| crystal | system | method | remark | result |
|---|---|---|---|---|
| EtOH adsorbed on Si(100)-(2×1), with one OH and one H on each dimer, and every OH on the same side of the row | non-dissociative adsorption, θ = 0.85 nm⁻² | HSE06-D3//r²SCAN+rVV10 | not checked against measurements | adsorption energy (negative if bound) -0.80 eV |
| a free-standing (-111) film of 5 cation layers cut from monoclinic (P21/c) ZrO2 | with 1 H2O taken up on each face per 44 Å² cell | one-shot HSE06 on r²SCAN+rVV10 orbitals and geometries | not checked against measurements; sensitive to the arrangement of H | change in ionisation energy from the bare film (from the bulk band edge, mean of both faces) -0.67 eV |